Simulation summary

Q: What does HSE06 on r2SCAN geometries give for an O atom (bonded to 2 Ga and 1 Zn at 1.83 to 1.99 Å) in amorphous InGaZnO4 with a low mass density of 4.75 g cm⁻³ (defect-free, quenched sample 3) (remark: such values missed their lab check; a learned potential made the glass)?
A: The ¹⁷O QCC (C_Q) is 5.41 MHz.